| crystal | symmetry | theory | result | measured |
|---|---|---|---|---|
| Ca4ZrTi3Si4O20 | P-1 | PBE0 | calculated bandgap 5.66 eV | - |
| Na2Si2O5 | I4_1 | r2SCAN | shear modulus G 28 GPa; E 71 GPa | Na2Si2O5 (amorphous): shear modulus = 22.9 GPa, Young's modulus = 60.3 GPa |
| LiMgSn | F-43m | r2SCAN+rVV10 | magnetization M 0.00 Bohr magnetons per atom | - |
| Rb3Cd7TlIn3Sb13 | Cm | r2SCAN+rVV10 | mass density 5.94 g cm⁻³; cohesive energy (E_coh) 2.41 eV/atom | - |